| compound | space group | system | functional | remark | result |
|---|---|---|---|---|---|
| cubic Laves phase NbCr$_2$ | - | Cu-on-Cr substitution, 1 in 16 | MACE-MPA-0 (machine-learned potential) | - | energy of substitution 0.67 eV |
| As2 Ba1 Mn1 O8 | C2/m | (100) surface, 8.1 Å film | r²SCAN+rVV10 | not the ground state | maximum spin magnetic moment on a single atom 2.219 μ_B |
| In3 Se2 | R$\bar{3}$m | neutral Ar interstitial, 35-atom cell | TASK | - | electronic DOS in a window of about ±0.4 eV centered on the Fermi energy 0.190 states/eV per atom |
| Mo1 Ni1 Pd1 Pt1 | P4mm | neutral Pt antisite on the Ni site, 32-atom cell | r²SCAN | - | average outward movement of the atoms coordinating the defect site 0.042 angstrom; greatest distance moved by any host atom 0.067 angstrom |
| Ge1 Si1 Sn2 | Ama2 | (100) surface, 8.5 Å film, hydrogen-capped | HSE | - | ionisation energy 4.82 eV |
| NbCrPt6 | P4/mmm | Fe substituting for Cr, 1 in 4 | HSE | doubtful: it includes the strain energy of another functional's geometry | energy of substitution -0.08 eV |
| Ba1 Sn5 Te6 | C2/m | (010) surface, 20.4 Å film | sX-LDA | - | CBM depth below vacuum 4.58 eV |
| Sr5InGa5 | P-6m2 | - | HISS | - | electronic DOS in a window of about ±0.4 eV centered on the Fermi energy 0.457 states/eV per atom |
| Al1 Fe1 Hf1 Pt1 | F$\bar{4}$3m | (110) surface, 8.7 Å film | mBEEF | doubtful: it includes the strain energy of another functional's geometry | surface formation energy 1.94 J/m^2 |
| Ga1 In3 S1 Se3 | Pmc2$_1$ | - | vdW-DF2 | - | electron band mass 0.10 m_e |
| Cd3 Se1 Te4 Zn2 | Imm2 | (100) surface, 8.8 Å film | HSE | - | surface formation energy 0.23 J/m^2 |
| C1 Hf1 In1 Nb1 | P$\bar{3}$m1 | neutral Nb self-interstitial, 32-atom cell | r²SCAN+SOC | - | electronic DOS in a window of about ±0.4 eV centered on the Fermi energy 0.395 states/eV per atom |
| Cs2NiP2S6 | P21/c | - | HSE | - | computed largest gap near E$_F$ 2.996 eV; computed gap between the highest occupied and lowest unoccupied levels 2.996 eV; maximum spin magnetic moment on a single atom 1.585 μ_B |
| Ca1 Mg1 P1 | I4/mmm | (100) surface, 8.2 Å film | r²SCAN | - | surface formation energy 0.97 J/m^2 |
| In6 S3 Se2 Te1 | P3m1 | O-on-S substitution (site 2 of 3), 1 in 9 | r²SCAN+D3(BJ) | - | a-axis lattice constant 3.975 angstrom; c-axis lattice parameter 24.88 angstrom; mean dopant–neighbour distance over the 3 closest atoms 2.168 angstrom; volume change per atom -1.863 % |
| Mo1 Nb1 Se1 Te3 | P3m1 | Sb-on-Nb substitution, 1 in 4 | HSE12 | - | net spin magnetic moment per cell 0.000 μ_B; maximum spin magnetic moment on a single atom 0.000 μ_B |
| La2Pd4P3 | I-4m2 | (100) surface, 8.3 Å film | MACE-MPA-0 (machine-learned potential) | - | surface formation energy 1.21 J/m^2 |
| Sr2RhGa | R3m | Sn substituting for Ga, 1 in 7 | r²SCAN | - | a-axis lattice constant 4.334 angstrom; c-axis lattice parameter 24.64 angstrom; mean dopant–neighbour distance over the 3 closest atoms 2.642 angstrom; volume change per atom 1.115 % |
| CrPt5 | Cmmm | - | MS-PBEl | - | net spin moment 0.48 μB per atom |
| B2 Bi1 Hf3 | P6$_3$/mmc | - | r²SCAN | - | a-axis lattice constant 3.486 angstrom; c-axis lattice parameter 20.03 angstrom |
| Ga1 Ge1 La1 Pd2 | P4/nmm | - | r²SCAN+rVV10 | - | electronic DOS in a window of about ±0.4 eV centered on the Fermi energy 0.632 states/eV per atom |
| Al1 Ir2 Nb1 Sr1 | I$\bar{4}$m2 | neutral Al antisite on the Nb site, 25-atom cell, from the pure elements | PET-OMat-S (machine-learned potential) | - | defect formation energy -0.58 eV |
| Al2 Ru1 Ti1 | F$\bar{4}$3m | Zr-on-Ti substitution, 1 in 16 | DFT-LDA | doubtful: it includes the strain energy of another functional's geometry | energy of substitution 0.34 eV |
| Ga2AlPAs2 | Imm2 | (010) surface, 4.0 Å film | r²SCAN | - | ionisation energy 5.64 eV |
| Au1 Ca1 Ga2 Pd1 | - | (100)-oriented slab, about 8 Å thick (on the ordered crystal's own axes), with Cd for the outermost Au | WC | - | work function Φ 3.94 eV |
| scrutinyite (lead(IV) oxide) | - | Zn-on-Pb substitution, 1 in 8 | LDA (VWN) | doubtful: a missing or small moment may come from starting with too little spin, or none | net spin magnetic moment per cell 0.000 μ_B; maximum spin magnetic moment on a single atom 0.000 μ_B |
| Ag1 Al1 La4 | P4/mmm | (110) surface, 8.2 Å film | GGA-PBEsol | - | work function Φ 3.18 eV |
| GaGeSb | R-3m | (10-11) surface, 14.5 Å film | r²SCAN | - | surface formation energy 0.68 J/m^2 |
| L21 ZrCu$_2$In | - | (110) surface, 4.5 Å film | SG4 | - | electronic DOS in a window of about ±0.2 eV centered on the Fermi energy 0.737 states/eV per atom |
| Ni1 Ru1 Sb2 Ti2 | I$\bar{4}$2d | - | r²SCAN | - | volume 18.1 Å³/atom |
| MgYAuAg | - | (110) film, about 7 Å thick, with In for the outermost Ag | r²SCAN | - | computed bandgap 0.00 eV |
| Ba1 Mn1 O4 Sr1 | I4mm | Fe-on-Mn substitution, 1 in 4 | r²SCAN | - | a-axis lattice constant 3.884 angstrom; c-axis lattice parameter 12.83 angstrom; mean dopant–neighbour distance over the 6 closest atoms 1.945 angstrom; volume change per atom 0.794 % |